r2SCAN meta-GGA predicts that an O atom (neighbours Ga at 1.89 Å (which has 3 O), Zn at 1.92 Å (4 O), Zn at 2.05 Å (4 O), Ga at 2.29 Å (5 O); 2.84 Å from the defect) at an O vacancy holding one H (charge 0; as H on metal; the missing O was bonded to 3 Ga; nearest metals Ga at 1.9 Å, Ga at 2.0 Å, Ga at 2.4 Å, Zn at 2.9 Å and Zn at 3.4 Å) in amorphous Ga-Zn-O with Ga:Zn = 1:1 (remark: a learned potential made the glass; it may ionize in a larger cell; this form is never the stable one in HSE06) has a s-like net spin within the atom's PAW radius of 0.005 electrons and a p-electron spin moment of the atom within its PAW sphere of 0.033 electrons.
RPBE predicts that P migration along the Σ5 (310)[001] symmetric tilt grain boundary in fcc Rh (remark: the same calculation in r2SCAN missed its lab check) has an energy of the segregated solute minus that at its most stable site in bulk Rh of -1.74 eV.
G0W0@ωB97X-D3(BJ)//ωB97X-D3(BJ) gives gaseous acnac (name: the neutral radical of the 4-methylamino-3-penten-2-onato ligand) (remark: not checked against measurements) a binding energy of occupied level 25, counted from the highest, with levels of like energy grouped of 28.6 eV and a binding energy of occupied level 26, counted from the highest, with levels of like energy grouped of 31.8 eV.
r2SCAN meta-GGA predicts that an In atom (bonded to 6 O; 3.68 Å from the defect) at an O vacancy (charge +2; the missing O was bonded to 4 In; nearest metals In at 2.3 Å, In at 2.4 Å, In at 2.5 Å, In at 2.8 Å and Zn at 3.4 Å) in amorphous In-Zn-O with In:Zn = 2:1 (remark: not checked against measurements; a learned potential made the glass; without the cell's charged background, about 0.2 eV higher per unit of positive charge; with the core hole its sign may differ) has an initial-state contribution to the In 1s binding energy shift from the average over In atoms in the defect-free film of 0.07 eV and an In 1s binding energy shift in the initial-state approximation, relative to the same atom without the defect of 0.09 eV.
r2SCAN+rVV10 gives the ligand transfer F* + BCl3 → Cl* + BFCl2, which hands Cl to a top Al atom (originally bonded to 6 F) on alpha-AlF3 (01-12), 6-fold coordinated site (A = 1.92 nm² per surface cell) (remark: this method missed its lab check on barriers; a lower path may exist; a more strongly bound state lies off this path) an overall activation barrier including product desorption (maximum energy increase from any state to a subsequent one) of 0.83 eV.
r2SCAN meta-GGA predicts that an O atom (bonded to 2 In and 2 Zn at 1.91 to 2.18 Å) in amorphous indium gallium zinc oxide with an atomic ratio of In:Ga:Zn = 1:1:4 (quenched sample no. 5, free of defects) (remark: such values missed their lab check; a learned potential made the glass; the sign means little, as η is near 1) has an oxygen-17 quadrupolar coupling C_Q of 2.22 MHz and an EFG asymmetry parameter η of 0.98.
DFT (PBEsol) gives Ta on W's site next to a vacancy of W in W in Im-3m (in the lowest form on its migration path) (remark: this method missed its lab check) a lowest eigenvalue of the elastic dipole tensor (positive for lattice expansion) of -7.9 eV, a P_2, elastic dipole tensor eigenvalue with P_1 ≤ P_2 ≤ P_3 (positive for expansion) of -7.9 eV and a maximum eigenvalue of the elastic dipole tensor P_ij (positive = expansive) of -7.8 eV.
rev-vdW-DF2 predicts that the band of the Hf-O stretch of OH bonded to two Hf (the lower in wavenumber of 2 such; one mode per cell) at the reacting site after the step O-H* + HfCl4 → O-HfCl3* + HCl on hydroxylated (-111) face of monoclinic-phase HfO2 with singly coordinated OH at 2.3 nm⁻² and bridging OH at 2.3 nm⁻² (A_cell = 1.3 nm²) (remark: such values missed their lab check in r2SCAN+rVV10; the product may have lower forms; less sure, as it couples to atoms that were held) has a vibrational frequency in the harmonic approximation of 421 1/cm.
HSE06 hybrid DFT gives Mg on Zn's site next to a vacancy of In in InGaZnO4 in P2/m (with its cations ordered, on the In site with 6 O neighbours at a mean 2.19 Å, net spin 1 μB at charge -2 and 0 μB at charge -3) (remark: the same atoms are lower as another defect; the pair isn't bound at some charges; such values missed their lab check) an E_rel (q = -2, from the q = -3 geometry) of 0.95 eV, a S (q = -2, from the q = -3 geometry) of 28, a ħΩ (charge -2, -2/-3 configuration coordinate) of 29 meV, an E_rel (q = -3, from the q = -2 geometry) of 1.27 eV, a S (q = -3, from the q = -2 geometry) of 34 and a ħΩ (charge -3, -2/-3 configuration coordinate) of 34 meV.
HSE06 on r2SCAN+rVV10 geometries gives the polar Pca2₁ phase of Hf0.25Zr0.75O2 with 12.5 cat.% Al and compensating vacancies on 3.12% of O sites (relaxed lattice parameters and positions (zero stress), one Zr21Hf7Al4O62 SQS, no configurational averaging) (remark: not checked against measurements; a more distorted form of the stress-free polar phase is lower) a calculated energy band gap (counting any defect levels) of 5.3 eV.
RPBE on r2SCAN geometries gives vacancy-assisted Ti migration in ZrC in Fm-3m (substitutional on the Zr site, paired with V_Zr) (remark: not checked against measurements; a lower path may be missing; activation energies built on it missed their lab check) a 3D migration barrier of 5.04 eV and a peak energy of the highest impurity–vacancy exchange step, measured from the most strongly bound impurity–vacancy pair of 4.69 eV.
DD-r2SCAN gives the S_N–Be_Al complex in w-AlN (most stable configuration of each charge state) (remark: not checked against measurements) a minimum principal component of the elastic dipole tensor for q = 0 (positive = expansive) of 8.4 eV, a P_2 (q = 0), elastic dipole tensor eigenvalue with P_1 ≤ P_2 ≤ P_3 (positive for expansion) of 8.5 eV and an elastic dipole tensor, max. principal value (q = 0, > 0 for expansion) of 11.6 eV.
harmonic transition-state theory on RPBE//rev-vdW-DF2 predicts that the reaction Al(EtCp)I2* → AlI2* + (EtCp)* on Al-terminated Ni2Al3(10-11) has a log10 of the reverse rate constant in s⁻¹ at 300 °C, per site at unit coverages of 2.4 and a log10 of the reactive sticking coefficient at 300 °C of -0.8.
HISS predicts that the Mn_i–Au_Si complex in diamond cubic Si (total spin moment of 3 μB in the +1 charge state and 4 μB in the 0 charge state) (remark: may be a broken-symmetry spin state; such values missed their lab check) has a full width at half maximum of the emission band at 0 K for electron capture at charge +1 of 0.11 eV and a luminescence band width at 0 K for capture of a hole by the defect with charge 0 of 0.11 eV.
ωB97M(2) with measured sublimation enthalpies and rev-vdW-DF2's formation energy of the solid predicts that the reaction Co(acac)2(g) + 2 SiH4(g) → CoSi2(s) + 2 CH3CCH(g) + 2 HCHO(g) + 2 CO(g) + 5 H2(g) (acac: acetylacetonate) (remark: the same calculation in ωB97M-V missed its lab check) has an enthalpy of reaction at 298 K of 5.57 eV.
r2SCAN meta-GGA predicts that N at the Σ9 (111)/(-1-15)[1-10] asymmetric tilt grain boundary in fcc Cu (interstitial impurity, 3.01 impurity atoms per nm²) (remark: a lower structure may exist) has a minimum N-Cu distance of 1.93 Å, a Q_Bader of solute N of -1.11 e and a solute-induced expansion normal to the boundary (relative to the clean boundary) of 0.18 Å.
rev-vdW-DF2 predicts that the reaction Ti(N(CH3)2)2Cl2* → Ti(N(CH3)2)2Cl* + Cl* on Al-terminated γ-TiAl(110) precovered with 7.3 CH3 per nm² (lateral cell area: 1.37 nm²) (remark: the barrier may be far too high, as the path may not begin at the reactant's lowest pose; the surface itself rearranges; counts from the reactant's rearranged layer) has a TS Ti···Cl distance (bond cleavage) of 3.24 Å, an imaginary frequency of the transition state (magnitude, rigid slab) of 14 1/cm and a zero-point energy contribution to the forward activation barrier of 0.01 eV.
HSE06 hybrid DFT predicts that the V_Zr–V_O complex in ordered Hf0.5Zr0.5O2 in Pc (O site, CN = 1 Hf + 2 Zr, ⟨d⟩ = 2.11 Å, M = 0 μB (q = 0) and 1 μB (q = -1)) (remark: one charge is never the lowest (negative U)) has an acceptor level (1−/0) above E_v of 1.68 eV and an acceptor level (1−/0) below E_c of 3.94 eV.
HSE06 on r2SCAN geometries predicts that a Ga atom (bonded to 5 O at 1.85 to 2.33 Å) in amorphous indium gallium zinc oxide with an atomic ratio of In:Ga:Zn = 2:3:1 (quenched sample no. 4, free of defects) (remark: such values missed their lab check; a learned potential made the glass; the sign means little, as η is near 1) has a quadrupole interaction constant C_Q of the ⁷¹Ga nucleus of -16.5 MHz.
r2SCAN meta-GGA predicts that the Ti_Mo–F_S complex in 2H-MoS2 (2H structure, lattice parameters fixed at measured values, net charge -1) (remark: such values missed their lab check, which had only other elements) has a ΔE_B(S 2p) relative to the perfect crystal (initial state, mean of 2 atoms 3.4 Å from the defect centre) of -0.36 eV, a ΔE_B(Mo 3d) relative to the perfect crystal (initial state, mean of 2 atoms 4.0 Å from the defect centre) of -0.58 eV and a ΔE_B(S 2p) relative to the perfect crystal (initial state, mean of 2 atoms 4.1 Å from the defect centre) of -0.29 eV.
LAK ΔSCF on r2SCAN geometries gives an O atom (neighbours Ga at 1.87 Å (which has 4 O), Zn at 1.90 Å (4 O), Zn at 2.03 Å (4 O); 3.64 Å from the defect) at an O vacancy (charge 0; the missing O was bonded to 1 Ga and 2 Zn; nearest metals Zn at 1.3 Å, Ga at 1.6 Å, Zn at 2.2 Å, Zn at 3.4 Å and Ga at 3.4 Å) in amorphous Ga-Zn-O with Ga:Zn = 1:2 (remark: not checked against measurements; a learned potential made the glass) an E_B(O 1s) − ⟨E_B(O 1s, defect-free film)⟩ of -0.70 eV.
HSE06 hybrid DFT predicts that the Mg_C–B_C complex in C in Fd-3m (charge +1, spin 1, about C3v symmetry, nucleus: C with 4 C at 1.48 to 1.55 Å, 1.48 Å from the atom with the most spin, mean of 3 alike) has a principal ¹³C hyperfine coupling constant of smallest magnitude of -5.94 MHz, a middle principal component of the carbon-13 HFC tensor (ordered by magnitude) of -8.45 MHz, a ¹³C hyperfine principal value A_zz (largest in magnitude) of -8.98 MHz and a core-polarization correction to the ¹³C Fermi-contact hyperfine coupling of 0.30 MHz.
TASK on r2SCAN geometries predicts that Ga-site-doped InGaZnO4 (R3m, Si/(Si + Ga) = 4 at.%, N_Si = 4.9×10²⁰ cm⁻³) (crystalline, separate Ga and Zn layers, periodic dopants (q = 0), undoped r2SCAN cell, w/o SOC) (remark: not checked against measurements) has a Fermi energy referenced to the CBM (RBA, dopant-free host, same electron density) of 0.714 eV and a N(E_F) of the undoped host with rigid bands filled to the same electron concentration of 1.2e+21 per eV per cm³.
transition-state theory on r2SCAN+rVV10 predicts that the reaction O-Si(OH)(OEt)2* + H2O → O-Si(OH)2(OEt)* + EtOH (co-reactant's ligand exchange; following O-H* + Si(OEt)4 → O-Si(OEt)3* + EtOH and then O-Si(OEt)3* + H2O → O-Si(OH)(OEt)2* + EtOH; the grafted Si is bonded to one O of the surface) on hydroxylated α-cristobalite SiO2(101) (single silanols, 4.9 OH/nm²) (lateral cell size 1.63 nm²) (remark: this method missed its lab check on barriers; a higher saddle may lie on the way) has a log10(r/s⁻¹) per free site from the gas at 1 Torr and 100 °C of -4.1, a log10(r/s⁻¹) per free site from the gas at 1 Torr and 200 °C of -3.0, a log10(r/s⁻¹) per free site from the gas at 1 Torr and 300 °C of -2.3, a log10(r/s⁻¹) per free site from the gas at 1 Torr and 400 °C of -1.8, a lg(k/s⁻¹) for passage over the barrier from the adsorbed state at 100 °C of -3.1 and a lg(k/s⁻¹) for passage over the barrier from the adsorbed state at 200 °C of 0.0.
DD-r2SCAN predicts that the point defect In_i in zincblende InP (total spin moment of 0 μB in the +3 charge state and 1 μB in the +2 charge state) (remark: such barriers missed their lab check, and real ones can be far lower) has a classical electron-capture energy barrier from the crossing of the configuration-coordinate curves, initial charge +3 of 1.05 eV, a ΔE_b for e⁻ capture (Marcus), initial charge state +3 of 0.61 eV, a classical barrier for hole capture at charge state +2 (configuration-coordinate diagram) of 0.27 eV and a hole capture barrier from Marcus theory (initial charge state +2) of 0.31 eV.
HSE06 (relaxed in HSE06) gives oxygen vacancy in amorphous In–Ti–O (In:Ti = 5:1) (site-averaged, E_F at the CBM, relative to ½O2) (remark: a learned potential made the glass; not checked against measurements; single trapped electrons weren't searched, and may be lower in hybrids) a defect formation energy, q = +2 of 2.76 eV.
transition-state theory on RPBE with r2SCAN+rVV10's prefactor gives one adsorbed palladium atom at a step with a triangular microfacet (B type) on the (111) surface of gold (remark: the same calculation in r2SCAN+rVV10 missed its lab check on barriers; the prefactor is assumed, and may be tenfold off) an exchange rate per path for step descent at 25 °C of 8.6e+07 s⁻¹, an exchange rate per path for step descent at 100 °C of 6.6e+08 s⁻¹, an exchange rate per path for step descent at 250 °C of 6.9e+09 s⁻¹ and an exchange rate per path for step descent at 400 °C of 2.5e+10 s⁻¹.
PBEsol ΔSCF on r2SCAN+rVV10 geometries gives a surface O atom (bonded to 3 Y, and to Ti of the adsorbate; 1.0 Å below the adsorbate-free surface's top heavy atom) beside the adsorbed product of the step O-H* + TiCl4 → O-TiCl3* + HCl on hydroxylated bixbyite Y2O3(111), with 3.1 bridging OH per nm² (coverage 0.52 per nm²) (remark: its lab check passed, but had no case like this; the product may have lower forms) an O 1s binding energy (referenced to the vacuum level of the adsorbate-free surface, calibrated to one measured line) of 534.07 eV and an O 1s relative binding energy (substrate line set to zero) of 0.93 eV.
r2SCAN+rVV10//rev-vdW-DF2 gives AlF2 adsorbed on Al-terminated D023-ZrAl3(110) (remark: the same calculation in rev-vdW-DF2 missed its lab check) an E_form (ref. Al(s), HF(g), H2(g)) of -3.99 eV.
PBEsol (partly with r2SCAN force constants) + T-matrix and Boltzmann transport gives interstitial Cu in alpha-Al2O3 in R-3c (charge +2, 1 unpaired electron, no free-carrier scattering, 1e20 defects/cm³) (remark: the same calculation in r2SCAN missed its lab check on dopants that give free carriers; the defect's scattering is probably a little low; leaves out scattering by the defect's spin or reorientation; sensitive to a small gap between the defect's levels) a mean defect scattering rate of 2 THz phonons of 4.7 ns⁻¹, a mean defect scattering rate of 3 THz phonons of 33 ns⁻¹, a mean defect scattering rate of 4 THz phonons of 160 ns⁻¹, a mean defect scattering rate of 6 THz phonons of 210 ns⁻¹, a mean defect scattering rate of 8 THz phonons of 190 ns⁻¹ and a mean defect scattering rate of 12 THz phonons of 200 ns⁻¹.
harmonic transition-state theory on rev-vdW-DF2 predicts that CH3CH2I(ads) → CH2CH2I(ads) + H(ads) on Mo(110) at a (CH3)3CN precoverage of 2.9 nm⁻² (lateral cell area: 1.75 nm²) (remark: this method missed its lab check on clean surfaces' barriers; the barrier may be too high, as the path starts above the reactants' lowest state; the path may rise further; any barrier to entering the layer is left out; only an estimate, as no saddle converged; further bonds break past the saddle) has a log10 of the probability of reaction per impinging gas molecule at 300 °C, provided the layer does not block it of -2.0.
PBEsol on r2SCAN geometries gives solute Os atoms in Ni2Si in Pnma (Δμ_i ≤ 0 and vacancy E_f ≥ 0 as the only bounds on the rich limits, no limits from other compounds) (remark: the same calculation in r2SCAN missed its lab check) an activation energy for Ni-vacancy-mediated diffusion at equilibrium under Ni-rich conditions, referenced to the most stable site of 2.83 eV and an equilibrium activation energy for diffusion by the Ni vacancy mechanism, relative to its most stable site (Si-rich limit) of 1.89 eV.